DFT results

- SrIrBN (space group P4/nmm): r²SCAN Ir quadrupolar coupling magnitude 293 MHz, Ir NQR frequency ν<sub>NQR</sub> (highest line) 147 MHz, boron electric field gradient (V<sub>zz</sub>) -2.03 ×10²¹ V/m², B quadrupolar coupling magnitude 2.00 MHz, B NQR frequency ν<sub>NQR</sub> (highest line) 0.998 MHz
- ThHg2 (space group P63/mmc): r²SCAN Hg quadrupolar coupling magnitude 100 MHz, Hg NQR frequency ν<sub>NQR</sub> (highest line) 50.2 MHz
- monoclinic mercury osmium bromide (HgOsBr<sub>6</sub>) (space group C2/c): r2SCAN+rVV10 Os quadrupolar coupling magnitude 182 MHz, Os NQR frequency ν<sub>NQR</sub> (highest line) 95.8 MHz
- monoclinic Ca-Au-Al compound Ca<sub>2</sub>Au<sub>2</sub>Al<sub>3</sub> (space group C2/m): r²SCAN Au quadrupolar coupling magnitude 144 MHz, Au NQR frequency ν<sub>NQR</sub> (highest line) 73.5 MHz
- monoclinic copper mercury iodide (CuHgI<sub>2</sub>) (space group P2/m): r2SCAN+rVV10 Hg quadrupolar coupling magnitude 302 MHz, Hg NQR frequency ν<sub>NQR</sub> (highest line) 155 MHz
- double perovskite IrMgEu<sub>2</sub>O<sub>6</sub>: r²SCAN Ir quadrupolar coupling magnitude 158 MHz, Ir NQR frequency ν<sub>NQR</sub> (highest line) 87.8 MHz
- monoclinic sodium nickel uranium sulfide (NaNiUS<sub>4</sub>) (space group P2<sub>1</sub>/m): r²SCAN Ni quadrupolar coupling magnitude 24.4 MHz, Ni NQR frequency ν<sub>NQR</sub> (highest line) 12.8 MHz
- monoclinic Ir<sub>2</sub>Sr<sub>2</sub>Ge<sub>2</sub>B (space group C2/m): r²SCAN Ir quadrupolar coupling magnitude 98.1 MHz, Ir NQR frequency ν<sub>NQR</sub> (highest line) 49.6 MHz